Simulation summary

formula  symmetry  system  method  result
cubic Ca₆ZrSe₈  Fm3̄m  +2.4% biaxial strain in the (111) plane, other dimensions held  DFT-r2SCAN  E(ε) − E(0) 10.16 meV atom⁻¹; mean in-plane stress σ∥ (positive = tensile) 2.367 GPa
monoclinic Mg₃Zn₃S₂Te₃Se  Cm  +2% uniaxial strain along [010]  DFT-r2SCAN  E(ε) − E(0) 1.914 meV atom⁻¹; uniaxial stress (tension positive) 1.146 GPa
rhombohedral SrPdH₆  R3̄m  -2.25% uniaxial strain along [0001], other dimensions held  OFR2  E(ε) − E(0) 1.255 meV atom⁻¹; uniaxial stress (tension positive) -1.521 GPa
trigonal InAlMo₂O₈  P3̄m1  +1% biaxial strain in the (0001) plane, other dimensions held  PET-OMAD-S (machine-learned potential)  E(ε) − E(0) 1.870 meV atom⁻¹; mean in-plane stress σ∥ (positive = tensile) 1.812 GPa
orthorhombic Ga₃AlPAs₃  Pmm2  +3% biaxial strain in the (001) plane, other dimensions held  DFT-PBEsol  E(ε) − E(0) 19.42 meV atom⁻¹; mean in-plane stress σ∥ (positive = tensile) 4.401 GPa
ilmenite-type MnNiO3  R-3  -3% biaxial strain in the (0001) plane  PET-OMat-S (machine-learned potential)  E(ε) − E(0) 20.06 meV atom⁻¹; mean in-plane stress σ∥ (positive = tensile) -11.16 GPa
monoclinic Rb₂YScSe₄  P2/m  -1.2% uniaxial strain along [001]  PET-OMAD-S (machine-learned potential)  E(ε) − E(0) 0.771 meV atom⁻¹; uniaxial stress (tension positive) -0.741 GPa
SnSi5  I-4m2  -1.5% uniaxial strain along [001]  DFT-r2SCAN  E(ε) − E(0) 1.785 meV atom⁻¹; uniaxial stress (tension positive) -1.688 GPa
fluorite CaF₂  -  +3.38% shear strain between [110] and [001]  SCAN  E(ε) − E(0) 1.617 meV atom⁻¹; shearing stress 1.230 GPa
rhombohedral InGaNAs  R3m  -3% biaxial strain in the (0001) plane  r2SCAN+D4  E(ε) − E(0) 20.17 meV atom⁻¹; mean in-plane stress σ∥ (positive = tensile) -5.805 GPa
tetragonal SrCa₂LaNi  P4/mmm  -0.75% biaxial strain in the (100) plane  SevenNet-l3i5 (machine-learned potential)  E(ε) − E(0) 0.720 meV atom⁻¹; mean in-plane stress σ∥ (positive = tensile) -0.428 GPa
B3 BeTe  -  +1.2% biaxial strain in the (110) plane  vdW-DF3-opt1  E(ε) − E(0) 2.420 meV atom⁻¹; mean in-plane stress σ∥ (positive = tensile) 1.585 GPa